First-principles data

Crystal	Space group	System	Functional	Remark	Result
RuAl2	Pnma	-	r²SCAN	-	DOS near EF (about ±0.4 eV) 0.361 states/eV per atom; modulus of rigidity (Hill average) 94.58 GPa; VRH Young's modulus 241.0 GPa; ΔE relative to Fddd 96.07 meV/atom; Poisson's ratio (Voigt–Reuss–Hill average) 0.274; longitudinal wave velocity of the polycrystalline aggregate 7.003 km/s
MgAgZn2Se4	C2	-	r²SCAN	-	DOS near EF (about ±0.4 eV) 0.572 states/eV per atom; configurational energy (I-42m ordering taken as zero) -1.411 meV/atom
Ni5Al6	Immm	(001) in-plane biaxial strain of +2%	LDA	-	DOS near EF (about ±0.4 eV) 0.401 states/eV per atom
Mn14FeCo	P4/mmm	-	PBEsol	-	DOS near EF (about ±0.4 eV) 1.466 states/eV per atom; largest local magnetic moment (spin contribution) 0.002 Bohr magnetons
ZrIrSi	Pnma	-	HSE12s	-	DOS near EF (about ±0.4 eV) 0.436 states/eV per atom
VMoNi14	Imm2	-	PBEsol	-	DOS near EF (about ±0.4 eV) 1.511 states/eV per atom
IrIn2	Fddd	-2.25% strain along [100], no Poisson relaxation	HSE06	-	DOS near EF (about ±0.4 eV) 0.388 states/eV per atom; strain energy 6.711 meV/atom; uniaxial normal stress (compression negative) -4.883 GPa
TiIr	Pmma	-	LDA	-	DOS near EF (about ±0.4 eV) 0.832 states/eV per atom
Cu3Mo13	Amm2	[100], [001] shear strain component = +2.25%	rev-vdW-DF2	-	DOS near EF (about ±0.4 eV) 0.827 states/eV per atom
NbW3S7Se	P3m1	-	r²SCAN+rVV10	-	DOS near EF (about ±0.4 eV) 0.200 states/eV per atom
Pd2Ni	I4/mmm	antiferromagnetic order between adjacent (101) planes	HSE03	doubtful: the cells may be in different spin or electronic states, so their differences needn't come from the stated change	DOS near EF (about ±0.4 eV) 0.455 states/eV per atom; largest local magnetic moment (spin contribution) 1.464 Bohr magnetons
La4Ni6Au2SiGe7	I-42m	(001) in-plane biaxial strain of +2%	HSE06	-	DOS near EF (about ±0.4 eV) 0.378 states/eV per atom; half-trace of the in-plane stress tensor (compression negative) 3.191 GPa
Nb6W5Ni	Immm	-	HSE06	-	DOS near EF (about ±0.4 eV) 0.582 states/eV per atom
Ga5AlN3P3	P3m1	constrained to the Ga5AlN3As3 lattice	BEEF-vdW	-	DOS near EF (about ±0.4 eV) 0.085 states/eV per atom
CoPt2	Immm	spins parallel	PBEsol	-	DOS near EF (about ±0.4 eV) 1.182 states/eV per atom; spin polarization around the Fermi energy -33.38 %; largest local magnetic moment (spin contribution) 1.908 Bohr magnetons
Zr4C2NO	Imma	-	HSE06	-	DOS near EF (about ±0.4 eV) 0.226 states/eV per atom
TaMoO5	P4/nmm	-	mBEEF	-	DOS near EF (about ±0.4 eV) 0.378 states/eV per atom
TiW3Co8	P3m1	-	vdW-DF	-	DOS near EF (about ±0.4 eV) 1.482 states/eV per atom; spin polarization around the Fermi energy -0.33 %; largest local magnetic moment (spin contribution) 0.031 Bohr magnetons
MnAg3Se4	I-42m	FM ordering	PBEsol	-	DOS near EF (about ±0.4 eV) 0.475 states/eV per atom; spin polarization around the Fermi energy 52.57 %; largest local magnetic moment (spin contribution) 2.437 Bohr magnetons
Mo2Ta2S5Te3	P3m1	-	rVV10	doubtful	DOS near EF (about ±0.4 eV) 0.448 states/eV per atom; spin polarization around the Fermi energy -1.99 %
Cu9ZnGa2	P4/mmm	-	PBEsol	-	DOS near EF (about ±0.4 eV) 0.272 states/eV per atom
Ag2AuCu5	Amm2	-	PBEsol	-	DOS near EF (about ±0.4 eV) 0.272 states/eV per atom; configurational energy (Cmmm ordering taken as zero) -9.609 meV/atom
GaB5N3P3	Cm	-	HSE06	-	DOS near EF (about ±0.4 eV) 0.116 states/eV per atom
TiVSn2S8	P-3m1	-	r²SCAN+D3(BJ)	-	DOS near EF (about ±0.4 eV) 0.265 states/eV per atom; spin polarization around the Fermi energy 74.38 %; largest local magnetic moment (spin contribution) 1.351 Bohr magnetons
C14 TiCr2	-	(0001) in-plane biaxial strain of -2%	PBEsol	-	DOS near EF (about ±0.4 eV) 0.786 states/eV per atom; strain energy 11.15 meV/atom; half-trace of the in-plane stress tensor (compression negative) -6.709 GPa
SnVF5	Immm	spins ferromagnetic	GAM	-	DOS near EF (about ±0.4 eV) 0.470 states/eV per atom; spin polarization around the Fermi energy 100 %; largest local magnetic moment (spin contribution) 1.938 Bohr magnetons
Fe3Pd5	Cmmm	antiferromagnetic order between adjacent (100) planes	PBEsol+SOC	-	DOS near EF (about ±0.4 eV) 0.975 states/eV per atom; largest local magnetic moment (spin contribution) 3.155 Bohr magnetons; maximum magnitude of the site-projected orbital moment 0.058 Bohr magnetons
Pd5Ag2Cu2Sn3	Imm2	+1.2% uniaxial strain along [001]	r²SCAN	-	DOS near EF (about ±0.4 eV) 0.358 states/eV per atom; strain energy 0.294 meV/atom; uniaxial normal stress (compression negative) 0.460 GPa
Co2Si3	P-4c2	-	N12	-	DOS near EF (about ±0.4 eV) 0.634 states/eV per atom
U2Co3Si	P63/mmc	(0001) in-plane biaxial strain of +3.6%	HSEsol	-	DOS near EF (about ±0.4 eV) 0.494 states/eV per atom; spin polarization around the Fermi energy 8.87 %; largest local magnetic moment (spin contribution) 1.133 Bohr magnetons
Ag4In3SbO4S4	I4mm	-	TM	-	DOS near EF (about ±0.4 eV) 0.248 states/eV per atom
Fe6AlGaSi4	P6/mmm	-	rVV10	-	DOS near EF (about ±0.4 eV) 0.645 states/eV per atom; spin polarization around the Fermi energy -55.81 %; largest local magnetic moment (spin contribution) 1.484 Bohr magnetons